| Formula | Space group | Method | Remark | Formation energy referenced to the P4/mmm phases of ZrIr2Co and ScIr2Co [meV atom⁻¹] |
|---|---|---|---|---|
| Co3Ir6ScZr2 | C2/m | BEEF-vdW | doubtful: the cell and its end members may not have kept one structure | 4.451 |